First-principles data

near-interfacial oxygen vacancy in the SiO<sub>2</sub>/Si(001) system, z = 3.1 Å into a-SiO<sub>2</sub> (z = 0 at interface 2), bonding neighbors: 2 Si / r²SCAN (remark: one site in one model; one charge is only metastable; the carrier is trapped on other atoms nearby; its rebonding leaves an atom further out short of a bond; the defect moves or rebonds away from this site; not converged with the cell's size; the same calculation in HSE06 missed its lab check) / +2/+1 CTL with respect to the VBM of Si -0.57 eV